Simulation summary

Zn at the (11-21)[1-100] symmetric tilt grain boundary in hcp Ru, one solute atom per 0.84 nm² | DFT-PBEsol (remark: only its sign in r2SCAN was checked against measurements) | Rice-Wang change in the work of separation per solute atom (negative if embrittling) (solute at its most stable site on either fracture surface) -1.37 eV
interstitial C at the coincidence interface of Pnma NiSi(010) with Ta-terminated WC-type TaN(0001), one solute atom per 1.42 nm², matched at 5:19 surface cells, rotated by 7.4°, TaN strained by 3.5% and -3% | DFT-r2SCAN (remark: this method missed its lab check; an idealized interface, with no sites tried inside the TaN; the host has moments that may be an artifact; the conductor would break within itself first) | Rice-Wang change in the work of separation per solute atom (negative if embrittling) (solute on the TaN fracture surface) -1.14 eV | change in the work of separation per area (solute on the TaN fracture surface) -0.13 J/m²
interstitial C at the coincidence interface of Si-terminated CoSi2(111) with N-terminated wurtzite AlN(000-1), one solute atom per 1.10 nm², matched at 9:13 surface cells, rotated by 13.9°, AlN strained by 0.7% and 0.7% | DFT-PBEsol (remark: the same calculation in r2SCAN missed its lab check; an idealized interface, with no sites tried inside the AlN; the conductor would break within itself first) | Rice-Wang change in the work of separation per solute atom (negative if embrittling) (solute on the CoSi2 fracture surface) 0.74 eV
O impurity at a coherent Rh(111)–Ru(0001) interface, one solute atom per 0.75 nm², matched at 1:1 surface cells, rotated by 0°, Ru strained by -0.6% and -0.6% | RPBE (remark: the same calculation in r2SCAN missed its lab check; an idealized interface, with no sites tried inside the Ru; the conductor would break within itself first) | Rice-Wang change in the work of separation per solute atom (negative if embrittling) (solute on the Ru fracture surface) -3.83 eV
interstitial F at the coherent interface of C54 TiSi2(001) with O-terminated α-quartz SiO2(0001), one solute atom per 0.59 nm², matched at 1:1 surface cells, rotated by 0.1°, SiO2 strained by -2.9% and -3.4%, with a the shortest axis and c the longest | DFT-r2SCAN (remark: this method missed its lab check; an idealized interface, with no sites tried inside the SiO2; the host has moments that may be an artifact; the conductor would break within itself first; the fracture surfaces are metastable; the bare oxygen-rich face may have a lower form) | Rice-Wang change in the work of separation per solute atom (negative if embrittling) (solute on the TiSi2 fracture surface) -1.19 eV | change in the work of separation per area (solute on the TiSi2 fracture surface) -0.32 J/m²
hydrogen at the coincidence interface joining Ru(0001) to bcc Ta(110), one solute atom per 0.76 nm², matched at 6:5 surface cells, rotated by 19.5°, Ta strained by 0.2% and -1.8% | RPBE (remark: the same calculation in r2SCAN missed its lab check; an idealized interface, with no sites tried inside the Ta; the conductor would break within itself first) | Rice-Wang change in the work of separation per solute atom (negative if embrittling) (solute on the Ta fracture surface) -0.72 eV
substitutional Cu on Co sites at the Σ11 (113)[1-10] symmetric tilt grain boundary of fluorite-type CoSi2, one solute atom per 0.94 nm² | RPBE (remark: not checked against measurements; the fracture surfaces are metastable) | Rice-Wang change in the work of separation per solute atom (negative if embrittling) (solute at its most stable site on either fracture surface) -0.92 eV
F-doped Σ9 (221)[1-10] symmetric tilt grain boundary in bcc Mo, one solute atom per 0.89 nm² | RPBE (remark: only its sign in r2SCAN was checked against measurements) | Rice-Wang change in the work of separation per solute atom (negative if embrittling) (solute at its most stable site on either fracture surface) -3.15 eV
Cl-doped Σ3 (111)[1-10] symmetric tilt grain boundary of fcc Rh, one solute atom per 0.75 nm² | DFT-PBEsol (remark: only its sign in r2SCAN was checked against measurements) | Rice-Wang change in the work of separation per solute atom (negative if embrittling) (solute left where the cleavage finds it) -3.37 eV
As substituting for Si at the coincidence interface of tetragonal WSi2(110) with Ta-terminated WC-type TaN(0001), one solute atom per 0.71 nm², matched at 4:9 surface cells, rotated by 0.2°, TaN strained by 3.1% and 2.3% | DFT-PBEsol (remark: the same calculation in r2SCAN missed its lab check; an idealized interface, with no sites tried inside the TaN; the conductor would break within itself first) | Rice-Wang change in the work of separation per solute atom (negative if embrittling) (solute on the TaN fracture surface) -1.79 eV
Cl at the Cu(111)/Al-terminated wurtzite AlN(0001) coincidence interface, one solute atom per 0.72 nm², matched at 13:9 surface cells, rotated by 13.9°, AlN strained by -2.2% and -2.2% | RPBE (remark: the same calculation in r2SCAN missed its lab check; an idealized interface, with no sites tried inside the AlN; the conductor would break within itself first) | Rice-Wang change in the work of separation per solute atom (negative if embrittling) (solute on the Cu fracture surface) -1.67 eV
Cl substituting for Si at the Σ3 (111)[1-10] symmetric tilt grain boundary in fluorite NiSi2, one solute atom per 0.88 nm² | DFT-PBEsol (remark: not checked against measurements) | Rice-Wang change in the work of separation per solute atom (negative if embrittling) (solute at its most stable site on either fracture surface) -1.68 eV